Computed values

With r2SCAN with HSE06's shift, we obtain for amorphous Hf49Si30Nb16Ta5 oxide (remark: a learned potential made the glass) a computed Tauc gap of 4.64 eV and a refractive index at 633 nm of 1.922. Calculations on amorphous Si81La14Al5 oxynitride with 56% N with r²SCAN (remark: a learned potential made the glass) yield a static dielectric constant of 9.88. Calculations on amorphous 70.9HfO2·10.9Y2O3·14.9MgO·3.4Al2O3 with r²SCAN (remark: a learned potential made the glass) yield a static dielectric constant of 17.8. With r2SCAN+rVV10, we obtain for amorphous Al0.53Si0.47O1.417N0.212 (remark: a learned potential made the glass) a density of 2.858 g/cm³, a Young's modulus of 129 GPa, a mean coordination of the cations of 4.19, a mean bond length of 1.739 Å and a formation energy of -2.79 eV/atom. With r2SCAN with HSE06's shift, we obtain for amorphous As32Sb18Te32Se18 (remark: a learned potential made the glass) a refractive index at 1550 nm of 4.212. Calculations on amorphous 42SiO2·32HfO2·26GeO2 with r²SCAN (remark: a learned potential made the glass) yield a static dielectric constant of 7.03. Calculations on amorphous 71Al2O3·29B2O3 with r2SCAN with HSE06's shift (remark: a learned potential made the glass) yield a computed Tauc gap of 6.20 eV and a refractive index at 633 nm of 1.632. With r2SCAN+rVV10, we obtain for amorphous Ga30Sb7S63 (remark: a learned potential made the glass) a density of 3.385 g/cm³, a Young's modulus of 32.2 GPa, a mean bond length of 2.330 Å and a formation energy of -0.528 eV/atom. With r2SCAN with HSE06's shift, we obtain for amorphous Si0.7B0.3O0.868N0.655 (remark: a learned potential made the glass) a computed Tauc gap of 5.12 eV and a refractive index at 633 nm of 1.699. With r²SCAN, we obtain for amorphous Al50Hf36Ta14 oxide (remark: a learned potential made the glass) a static dielectric constant of 13.3. With r2SCAN with HSE06's shift, we obtain for amorphous Ge22Sb22Se34Te22 (remark: a learned potential made the glass; this method failed a lab check: Tauc gap, between like materials) a computed Tauc gap of 0.883 eV. Calculations on amorphous 80SnO2·10SiO2·10ZnO with r2SCAN+rVV10 (remark: a learned potential made the glass) yield a density of 6.105 g/cm³, a Young's modulus of 119 GPa, a mean coordination of the cations of 5.56, a mean bond length of 2.033 Å and a formation energy of -1.84 eV/atom.